Simulation summary

We ran PBEsol on HSE06 geometries on Pt on Ga's site in InGaZnO4 (P2/m) (Ga and Zn ordered in rows, charge +2, spin 1/2, about C1 symmetry, nucleus: Ga with 5 O at 1.85 to 2.17 Å, 3.45 Å from the atom with the most spin) and found that its ⁶⁹Ga quadrupole coupling constant is 19.8 MHz and its Voronoi atomic spin population ρ is 0.011 electrons.

We ran r²SCAN on WSi2 (I4/mmm) (C11b structure, under a constant hydrostatic pressure of 8 GPa, in tension along [100], other stresses relaxed, stress and strain counted from the hydrostatic state) (remark: not checked against measurements; in r2SCAN an instability sets in before the peak) and found that its ideal tensile strength σ_ideal at the first Cauchy stress maximum is 44.1 GPa and its nominal tensile strain at the stress maximum is 15 %.

We ran RPBE//rev-vdW-DF2 on Al(CH3)Br2* → Al(CH3)Br* + Br* on Mo(110) (remark: no saddle, as the path falls straight to the products; a reactant or product has no intact minimum; further bonds break past the saddle) and found that its highest energy on the proposed pathway, relative to the vapour-phase reactant is -1.53 eV.

When the reaction HexSH → C6H13S* + H* (by S-H scission, opening one of the surface's Si-O bonds; HexSH = hexanethiol) on methylated amorphous SiO2 (a model of SiOCH), with 2.8 Si-CH3 and 1.4 OH per nm² (1.45 nm² cell, gas at 10 Pa) is calculated with transition-state theory on ωB97M-V//r2SCAN+rVV10 (remark: r2SCAN+rVV10 missed its lab check on sticking probabilities; one patch of a glass that a learned potential made; the product can fall back, so it assumes a further step that takes 1 s; the slab may have a lower form; with estimated vibrations), the log₁₀ of the net reaction rate per surface site (s⁻¹) at 150 °C, side reactions ignored is -26.3, the log₁₀ of the net reaction rate per surface site (s⁻¹) at 250 °C, side reactions ignored is -24.1, the log₁₀ of the net reaction rate per surface site (s⁻¹) at 350 °C, side reactions ignored is -22.6 and the log₁₀ of the net reaction rate per surface site (s⁻¹) at 450 °C, side reactions ignored is -21.5.